Simulation summary

We ran hybrid DFT (HSE06) on the Sb–vacancy pair moving on the Si sublattice in Si (path: the lowest for long-range travel, charge -1) (remark: a rival form or path lies close; the same calculation in r2SCAN missed its lab check) and found that its migration volume ΔV$_m$ = ∂E$_m$/∂P is -2.9 Å³, its biaxial strain sensitivity of the activation energy for migration, (001) plane, tension positive, signed minimum over orientations is -130 meV/%, its rate of change of the diffusion barrier with equibiaxial tensile strain in the (001) plane, highest value over orientations is 98 meV/%, its lower limit over orientations of the slope of hopping barrier versus tensile strain, uniaxial loading along [110] is -61 meV/% and its upper limit over orientations of the slope of hopping barrier versus tensile strain, uniaxial loading along [110] is 50 meV/%. When migration of the In interstitial in monoclinic ZrO$_2$ (path: the lowest for long-range travel within one plane, charge +3) is calculated with hybrid DFT (HSE06) (remark: a rival form or path lies close; not checked against measurements), the migration volume ΔV$_m$ = ∂E$_m$/∂P is 10.2 Å³, the ∂E$_m$/∂ε$_{biax}$ in the (001) plane, tensile strain positive is -59 meV/% and the strain derivative of the migration barrier for uniaxial stress along [100] (tensile strain positive) is -52 meV/%.